First-principles data

According to DFT-r2SCAN, C_i^0 in rock-salt hafnium carbide (32-atom cell) has a maximum host-atom displacement of 0.330 angstrom.

According to DFT-PBE, a neutral Sn interstitial in Si6Ge5Sn in P3m1 (36-atom cell) has a maximum host-atom displacement of 2.341 angstrom.

According to DFT-r2SCAN, Li_i^0 in cristobalite silica in P41212, no. 92 (24-atom cell) has a maximum host-atom displacement of 0.174 angstrom.

According to DFT-r2SCAN, a neutral H interstitial in RbThCuS3 in Cmcm (36-atom cell) has a maximum host-atom displacement of 0.086 angstrom.

At the DFT-PBE level, B_i^0 in PtRh in P4/mmm, no. 123 (32-atom cell) shows a maximum host-atom displacement of 0.120 angstrom.

At the DFT-PBEsol level, H_i^0 in beta-lithium antimonide (32-atom cell) shows a maximum host-atom displacement of 0.420 angstrom.

According to DFT-PBE, H_i^0 in Zn2MgO3 in P2/m, no. 10 (48-atom cell) has a maximum host-atom displacement of 0.267 angstrom.

According to DFT-PBEsol, He_i^0 in ZrLi2TeO6 in R3, no. 146 (40-atom cell) has a maximum host-atom displacement of 0.189 angstrom.

According to DFT-PBE, a neutral Li interstitial in Sc7InN8 in C2/m (32-atom cell) has a maximum host-atom displacement of 0.336 angstrom.

According to PBE+D3(BJ), Sn_i^0 in ZnSnSe2 in R3m, no. 160 (28-atom cell) has a maximum host-atom displacement of 1.575 angstrom.

According to DFT-PBEsol, a neutral N interstitial in HfZrN2 in P-6m2 (36-atom cell) has a maximum host-atom displacement of 0.656 angstrom.

According to DFT-r2SCAN, a neutral O interstitial in rutile GeO2 in P42/mnm (48-atom cell) has a maximum host-atom displacement of 0.587 angstrom.

At the DFT-PBEsol level, H_i^0 in VTiO4 in P-421m, no. 113 (24-atom cell) shows a maximum host-atom displacement of 0.269 angstrom.

According to PBE+D3(BJ), S_i^0 in PtSnSSe3 in P3m1, no. 156 (24-atom cell) has a maximum host-atom displacement of 0.462 angstrom.

According to DFT-PBE, H_i^0 in elpasolite cesium sodium yttrium fluoride (30-atom cell) has a maximum host-atom displacement of 1.056 angstrom.

At the DFT-PBEsol level, Va_B^0 (site 1 of 2) in NiFeB2 in Amm2, no. 38 (24-atom cell) shows a maximum host-atom displacement of 0.080 angstrom.

At the DFT-PBE level, H_i^0 in NiMgO2 in C2/m, no. 12 (24-atom cell) (remark: doubtful) shows a maximum host-atom displacement of 0.285 angstrom.

At the DFT-PBE level, a neutral W interstitial in WO3 in Pm-3m (32-atom cell) shows a maximum host-atom displacement of 0.122 angstrom.

At the PBE+D3(BJ) level, Cu_i^0 in ordered WS0.25Se1.75 in P3m1, no. 156 (36-atom cell) shows a maximum host-atom displacement of 0.275 angstrom.

At the DFT-r2SCAN level, H_i^0 in ordered Ge0.75Si0.25O2 in C2/m, no. 12 (36-atom cell) shows a maximum host-atom displacement of 0.179 angstrom.

At the DFT-PBE level, a neutral La interstitial in LaNiSi in I41md (30-atom cell) shows a maximum host-atom displacement of 0.526 angstrom.

At the DFT-r2SCAN level, a neutral H interstitial in wurtzite InN in P63mc (36-atom cell) shows a maximum host-atom displacement of 0.220 angstrom.

At the DFT-PBE level, K_i^0 in ordered KCl0.6Br0.4 in C2/m, no. 12 (30-atom cell) shows a maximum host-atom displacement of 0.665 angstrom.

At the DFT-PBE level, Ni_i^0 in NiAs2O6 in P-31m, no. 162 (27-atom cell) shows a maximum host-atom displacement of 0.298 angstrom.